{"formula": "gaseous IrCl2Br2", "case": "name: dibromodichloroiridium", "xc": "binary-encounter-Bethe (BEB) theory on G0W0 levels//ωB97X-D3(BJ)", "remark": "not checked against measurements; a ground state's spin is unsure", "peak total electron-impact ionisation cross-section [Å²]": 21.3, "incident electron energy at maximum ionization cross section [eV]": 66}
{"formula": "silicon", "case": "silicon–bismuth complex (Si_i–Bi_Si), M_tot = 0 μ_B at q = +1, M_tot = 1 μ_B at q = 0, metastable state at q = +1", "xc": "DFT-HSE06", "remark": "it has rearranged away from the named sites; such values missed their lab check", "E_rel (q = +1, from the q = 0 geometry) [eV]": 0.03, "HR factor, q = +1, starting at the q = 0 geometry": 3.0, "accepting-mode phonon energy ħΩ for charge state +1, along the +1/0 configuration coordinate [meV]": 12, "E_rel (q = 0, from the q = +1 geometry) [eV]": 0.04, "HR factor, q = 0, starting at the q = +1 geometry": 3.1, "accepting-mode phonon energy ħΩ for charge state 0, along the +1/0 configuration coordinate [meV]": 12}
{"formula": "neutral In–As bond hydrolysis in In(OH)2(H2O)–AsH2 (InAs cluster model) in water", "case": "no extra explicit waters, [etchant] = 1 mol/L, by hydrolysis", "xc": "ωB97M-V/SMD//B3LYP-D4", "remark": "this method missed its lab check; in ωB97M-V/SMD it lies below a neighboring minimum, so is no barrier from that side; includes the metal's uptake of water; the metal may hold too few waters", "Gibbs energy at 25 °C of the second transition state, where the indium–arsenic bond breaks, referenced to infinitely separated reactants [kJ mol⁻¹]": 64.0}
{"formula": "BaF2(111)", "case": "ligand transfer F* + AlCl(CH3)2 → CH3* + AlFCl(CH3), which hands CH3 to a top Ba atom (originally bonded to 7 F), 1.48 nm² cell", "xc": "ωB97M-V//r²SCAN+rVV10", "remark": "not checked against measurements", "reactant adsorption energy before reaction (negative means binding) [eV]": -2.12, "ΔE_rxn (separated reactants → separated products) [eV]": 1.15, "energy of the adsorbed products relative to the separated reactants, before desorption [eV]": -1.20, "desorption energy of the product molecule [eV]": 2.35}
{"formula": "rutile titanium dioxide", "case": "fluorine–aluminum complex (F_O–Al_Ti), charge +1, spin 1/2, about C1 symmetry, nucleus: Al with 5 O at 1.85 to 1.94 Å and 1 F at 1.92 Å, part of the defect, 1.94 Å from the atom with the most spin", "xc": "r²SCAN on HSE06 geometries", "remark": "the isotropic part lacks core polarization", "²⁷Al isotropic hyperfine coupling constant [MHz]": -19.6, "axial part b of the aluminum-27 hyperfine interaction (A∥ = A_iso + 2b) [MHz]": 0.91}
{"formula": "ditantalum nitride", "sg": "P-31m", "case": "vacancy-assisted bismuth migration, substitutional on the Ta site, paired with V_Ta", "xc": "RPBE on r²SCAN geometries", "remark": "not checked against measurements; activation energies built on it missed their lab check", "migration energy in the (001) plane [eV]": 4.19, "upper bound on the migration barrier for three-dimensional diffusion [eV]": 4.88, "highest transition-state energy among the impurity hops, referenced to the ground-state impurity–vacancy complex [eV]": 4.07}
{"formula": "a Ga dangling bond (backed by three N) with added F near the interface of Si3N4 on GaN(1-100)", "case": "0.6 Å into the GaN from interface 1", "xc": "HISS", "remark": "one site in one model; a metastable level in HSE06; a lower structure may be missing; the passivant also bonds to other atoms; the carrier is trapped on other atoms nearby; the same calculation in HSE06 missed its lab check", "+1/0 trap level above the GaN valence band edge [eV]": 1.39}
{"formula": "amorphous phase of Al2SiO5", "case": "one Kr atom, at one cell's bottleneck, in a ring of 3 Al, 3 Si and 6 O atoms, centred 2.19 Å from the nearest atom of the undisturbed glass, closest contact Kr to O 2.56 Å", "xc": "rev-vdW-DF2 on r²SCAN+rVV10 geometries", "remark": "not checked against measurements; a learned potential made the glass; bonds of the glass change", "permeation barrier (highest point on the lowest-barrier path through the glass, relative to the free gas) [eV]": 3.74}
{"formula": "tetragonal strontium titanate", "case": "substitutional technetium on the titanium site (Tc_Ti), charge 0, spin 3/2, about C1 symmetry, nucleus: Ti with 6 O at 1.88 to 2.05 Å, 3.9 Å from the atom with the most spin, mean of 3 alike", "xc": "r²SCAN on HSE06 geometries", "remark": "some of the distortion may be the host's own", "∫(ρ↑ − ρ↓) dV over the atom's Voronoi cell [electrons]": 0.030}
{"formula": "the gas-phase ligand exchange TaH2F3 + SiH4 → TaH3F2 + SiH3F", "xc": "r²SCAN-D4//ωB97X-D3(BJ)", "remark": "not checked against measurements", "singlet TS enthalpy relative to isolated reactants (T = 298 K) [kJ mol⁻¹]": 58.5}
{"formula": "SiH2I2* dissociating to SiH2I* and I* on δ-Ni2Si(100) (b < a < c), Ni-terminated and precovered with 22.9 Ni/nm²", "case": "supercell area of 1.05 nm²", "xc": "r²SCAN+rVV10//rev-vdW-DF2", "remark": "the same calculation in rev-vdW-DF2 missed its lab check on clean surfaces' barriers; may include the slab's own magnetism; an adsorbed state may be short-lived; the saddle is mainly another motion than the bond's breaking; further bonds break past the saddle", "E_TS − E(separately adsorbed products) [eV]": 2.85}
{"formula": "zb-ZnS(110), bare", "case": "etch step NF3(g) → F (on 1 Zn) + NF2 (on 1 S) (NF3 breaking its N-F bond), 1.22 nm² supercell", "xc": "transition-state theory on r²SCAN+rVV10", "remark": "not checked against measurements", "log10 of the rate per vacant site in s⁻¹ for barrier crossing from the gas phase, 1 Torr and 25 °C": 0.5, "log10 of the rate per vacant site in s⁻¹ for barrier crossing from the gas phase, 1 Torr and 250 °C": 1.0, "log10 of the rate per vacant site in s⁻¹ for barrier crossing from the gas phase, 1 Torr and 600 °C": 1.5, "log10 k (k in s⁻¹) at 25 °C, starting from the adsorbed state": 6.9, "log10 k (k in s⁻¹) at 250 °C, starting from the adsorbed state": 9.0, "log10 k (k in s⁻¹) at 600 °C, starting from the adsorbed state": 10.2}
{"formula": "AlN(0001) with 0.75 F per top-layer Al atom", "case": "Cl atom (bonded to Ti; one of 2 alike) of intact adsorbed TiCl4, coverage = 1.00/nm2", "xc": "HSE06 ΔSCF on r²SCAN+rVV10 geometries", "remark": "its lab check passed, but had no case like this; the slab has an unscreened polarization field; the slab's own field lowers the top's lines by roughly 0.55 eV against the substrate's; a bond of the surface opens", "Cl 2p3/2 binding energy (referenced to the vacuum level of the adsorbate-free surface, calibrated to one measured line) [eV]": 205.12}
{"formula": "bare (110)-oriented Mo", "case": "band of the C-H stretch of CH3 bonded to Mo and Si (the higher in wavenumber of 2 such; 2 modes per cell) at the reacting site after the step SiMe3(NMe2) → SiMe3* + NMe2*, 1.1 nm² surface cell", "xc": "r²SCAN+rVV10", "remark": "not checked against measurements; the product may have lower forms", "IR intensity per cell from the dynamic dipole normal to the surface [km/mol]": 9.6}
{"formula": "amorphous-phase AlOF", "case": "ligand transfer F* + HCOOH → HCOO* + HF, which hands HCOO to a top Al atom (originally bonded to 4 F and 2 O), 1.39 nm² supercell", "xc": "HSE06-D3(BJ)//r²SCAN+rVV10", "remark": "r2SCAN+rVV10 missed its lab check on barriers; a higher saddle may lie on the way; one site of one small amorphous model; other bonds change too; the barrier may be largely the molecule's release from another site; the starting site has a lower form", "activation energy E_a, referenced to the adsorbed state [eV]": 2.32}
{"formula": "niobium carbide", "sg": "Fm-3m", "case": "[100] tensile deformation with full transverse and shear relaxation", "xc": "DFT-r2SCAN", "lowest phonon frequency at 5% tensile strain (small-supercell wavevectors, translational modes excluded, negative if imaginary) [THz]": 0.80}